DFT results

[ωB97M-V//r2SCAN+rVV10] InF3(01-12) facet, ligand transfer F* + BCl3 → Cl* + BFCl2, which hands Cl to a top In atom (originally bonded to 6 F), A = 1.17 nm² per surface cell (remark: r2SCAN+rVV10 missed its lab check on barriers; a lower path may exist; a more strongly bound state lies off this path; the saddle may be that of another motion): overall barrier (largest rise from any state to a later one, desorption included) = 0.31 eV
[rev-vdW-DF2] α-cristobalite SiO2(101) with 4.9 single silanols per nm², band of the O-H stretch of OH bonded to Al (2 modes per cell) at the reacting site before the step Al-O-H* + Hf(NMe2)4 → Al-O-Hf(NMe2)3* + HNMe2 (earlier: AlMe3 monomer binds at O-H and loses Me as CH4, then H2O replaces the grafted group's Me with OH, releasing CH4 (twice)), 1.6 nm² cell (remark: such values missed their lab check in r2SCAN+rVV10): harmonic wavenumber (intensity-weighted mean) = 3761 cm-1
[r2SCAN on HSE06 geometries] alpha-quartz GeO2 in P3121, Y on Ge's site, charge +2, spin 3/2, about C1 symmetry, nucleus: Ge with 4 O at 1.74 to 1.79 Å, 1.79 Å from the atom with the most spin (remark: a lower, rearranged state exists; a state with opposed spins is lower; the ground state is unsure; the sign means little, as η is near 1): quadrupole coupling eQVzz/h of ⁷³Ge = 10.2 MHz
[PBEsol] amorphous Al2O3 with 7.2 OH per nm², band of the O-H stretch of hydrogen-bonded OH bonded to two Al (the higher in wavenumber of 2 such; one mode per cell) at the reacting site before the step O-H* + HfCl4 → O-HfCl3* + HCl, 1.1 nm² cell (remark: such values missed their lab check in r2SCAN+rVV10; one small patch, and a learned potential made the glass; other bonds also changed, which the equation doesn't show): harmonic wavenumber = 3333 cm-1
[LAK on r2SCAN geometries] amorphous oxide of Ga and Zn in the atomic ratio 1:1, O atom (bonded to 1 Ga and 2 Zn; 3.03 Å from the defect) at an O vacancy holding one H (charge -1; as H on metal; the missing O was bonded to 2 Ga and 1 Zn; nearest metals Ga at 1.9 Å, Zn at 2.1 Å, Ga at 2.6 Å, Zn at 3.0 Å and Zn at 3.1 Å) (remark: such values missed their lab check; a learned potential made the glass; metals trap two of the electrons): quadrupole coupling C_Q of ¹⁷O = 5.39 MHz
[PW6B95-D3(BJ)//ωB97X-D3(BJ)] homogeneous gas reaction IrCl3 + SiF2 → Ir(SiClF2)Cl2 (bond insertion) (remark: the same calculation in ωB97M-V missed its lab check on transition metals' reaction enthalpies; strong spin-orbit coupling is left out): reaction enthalpy at 298 K = -312.5 kJ/mol
[LDA] (Be, O)-codoped rock-salt Al0.75Sc0.25N with 2.08% of the cations replaced by Be and 2.08% of the anions by O, zero stress, one Al35Sc12BeN47O special quasirandom structure (SQS) (remark: not checked against measurements): lattice constant a = 4.135 Å
[r²SCAN] gallium(III) phosphide in F-43m, cubic, P-site S at the P core of the 90° Lomer dislocation, Burgers vector 1/2⟨110⟩, line along ⟨110⟩, glide plane (001), core structure: 5/7 ring, one defect per 15.4 Å of line (remark: the crystal between the cell's cores is strongly sheared): distance from S to its nearest atom (at the core, charge +1) = 2.31 Å, Löwdin charge of S (at the core, charge +1) = -0.05 e, distance of its best site from the core's centre (charge +1) = 3.8 Å, excess Voronoi volume of its best site in the clean core (charge +1) = -10.9 %
[PBEsol on rescaled r2SCAN geometries] ruthenium oxide in P42/mnm, tetragonal, one S atom captured by the O monovacancy, S coordination: 3 Ru + 1 O, vacancy E_f included, S ref.: H2S with H2 evolved, O ref.: pure element (remark: not checked against measurements; run without spin, though r2SCAN would give the crystal moments): solution energy (without zero-point energy) = 3.03 eV, solution energy (with zero-point energy from r2SCAN) = 2.98 eV
[transition-state theory on PBEsol with r2SCAN+rVV10's prefactor] single Mn adatom on 1.5% biaxially tensile-strained Ir(111) (remark: not checked against measurements): rate per path of hopping in the easiest direction (25 °C) = 2.4e+08 s⁻¹, rate per path of hopping in the easiest direction (100 °C) = 1.5e+09 s⁻¹, rate per path of hopping in the easiest direction (250 °C) = 1.3e+10 s⁻¹, rate per path of hopping in the easiest direction (400 °C) = 4.2e+10 s⁻¹
[optB88-vdW//rev-vdW-DF2] reaction Cu(Me-amd)* + H* → Cu* + HMe-amd* on Al/Cu-terminated θ-CuAl2(101), HMe-amd: N,N'-dimethylacetamidine, Me-amd: N,N'-dimethylacetamidinate (remark: the same calculation in rev-vdW-DF2 missed its lab check): activation barrier from the separately adsorbed reactants = 1.37 eV
[r2SCAN+rVV10//rev-vdW-DF2] SiH3SiH2 adsorbed on Ni-terminated δ-Ni2Si(100) (axes b < a < c) precovered with 13.4 Si per nm², 1.05 nm² cell (remark: the same calculation in rev-vdW-DF2 missed its lab check on clean surfaces; the surface itself rearranges; a bond is so stretched that an adsorbate may be little more than its pieces; the clean surface was searched harder than the layer): change in adsorption energy from the clean surface (positive if weaker) = 1.83 eV
[r²SCAN] ruthenium aluminide in Pm-3m, cubic, Hf_Ru, chemical potentials bounded by the elemental phases or spontaneous vacancy formation, competing compounds not considered (remark: not checked against measurements): solution energy (Ru-rich, Hf from bulk Hf) = 0.24 eV, solution energy (Al-rich, Hf from bulk Hf) = -1.18 eV
[ωB97X-D3(BJ)] exchange reaction InF3(g) + Al(N(CH3)2)3(g) → In(N(CH3)2)F2(g) + Al(N(CH3)2)2F(g): reaction entropy at 298 K and 1 bar = 30.7 J/(mol K), zero-point contribution to the reaction enthalpy = 0.2 kJ/mol
[HISS] cubic yttrium(III) oxide, Sn_Y, 6-fold O-coordinated Y site, mean distance 2.28 Å, total magnetic moment 1 μB for q = 0 and 0 μB for q = -1 (remark: one charge is never the lowest (negative U); the host also self-traps holes; such values missed their lab check): vertical emission energy if radiative (hole capture at charge -1) = 2.65 eV, vertical photoionization energy (hole release from charge 0) = 5.69 eV
[r²SCAN] zinc blende cadmium telluride in F-43m, cubic, Os_Cd, total magnetic moment 0 μB for q = +2 and 1 μB for q = +1 (remark: such values missed their lab check): relaxation energy (charge +2, from the geometry of charge +1) = 0.22 eV, Huang Rhys factor (charge +2, from the geometry of charge +1) = 25, effective phonon energy (charge +2, along the +2/+1 configuration coordinate) = 8 meV, relaxation energy (charge +1, from the geometry of charge +2) = 0.22 eV, Huang Rhys factor (charge +1, from the geometry of charge +2) = 24, effective phonon energy (charge +1, along the +2/+1 configuration coordinate) = 8 meV